We ran the Bethe-Salpeter equation (on r2SCAN's bands) on AlPO4 [I-4, No. 82] and found that its binding energy of the lowest singlet exciton by the Bethe-Salpeter equation is 1.534 eV and its height of the first bright exciton above the lowest singlet is 1362 meV.
When CaI2·H2O [Imm2, No. 44] (gap: HSE06) is calculated with the Bethe-Salpeter equation (on r2SCAN's bands), the binding energy of the lowest singlet exciton by the Bethe-Salpeter equation is 0.483 eV.
When Ba2PtThO6 [Fm-3m, No. 225] is calculated with the Bethe-Salpeter equation (on r2SCAN's bands), the binding energy of the lowest singlet exciton by the Bethe-Salpeter equation is 1.026 eV and the height of the lowest singlet exciton above the lowest triplet is 376.1 meV.
We ran the Bethe-Salpeter equation (on r2SCAN's bands) on Zn6SiO8 [P-42m] and found that its binding energy of the lowest singlet exciton by the Bethe-Salpeter equation is 0.344 eV and its height of the first bright exciton above the lowest singlet is 0.000 meV.
When Cs2W2O7 [R-3m] (gap: G0W0) is calculated with the Bethe-Salpeter equation (on r2SCAN's bands), the binding energy of the lowest singlet exciton by the Bethe-Salpeter equation is 3.294 eV, the height of the first bright exciton above the lowest singlet is 320 meV, the separation of the lowest singlet from the first that isn't dark is 0.000 meV, the total oscillator strength of the first bright exciton is 0.21 per nm³, the best-polarised oscillator strength of the first bright exciton is 0.6 per nm³ and the height of the lowest singlet exciton above the lowest triplet is 473.4 meV.
We ran the Bethe-Salpeter equation (on r2SCAN's bands) on RbTl2F3 [I4/mmm, No. 139] and found that its binding energy of the lowest singlet exciton by the Bethe-Salpeter equation is 0.517 eV.
When HgF2 [P4/nmm] is calculated with the Bethe-Salpeter equation (on r2SCAN's bands), the binding energy of the lowest singlet exciton by the Bethe-Salpeter equation is 0.384 eV and the height of the first bright exciton above the lowest singlet is 287 meV.
When orthorhombic Ag2CrO4 is calculated with the Bethe-Salpeter equation (on r2SCAN's bands), the binding energy of the lowest singlet exciton by the Bethe-Salpeter equation is 0.485 eV, the height of the first bright exciton above the lowest singlet is 0.000 meV, the separation of the lowest singlet from the first that isn't dark is 0.000 meV, the total oscillator strength of the first bright exciton is 0.14 per nm³, the best-polarised oscillator strength of the first bright exciton is 0.4 per nm³ and the height of the lowest singlet exciton above the lowest triplet is 104.8 meV.